Computed values

| Compound | System | Functional | Remark | Formation energy referenced to gas-phase H2 [eV] | ΔE_ads relative to the clean surface (positive = weaker adsorption) [eV] |
|---|---|---|---|---|---|
| atomic H coadsorbed with 9.8 preadsorbed CO per nm² on Ru(0001) | A = 1.02 nm² | rev-vdW-DF2 | this method missed its lab check on clean surfaces | -0.50 | 0.11 |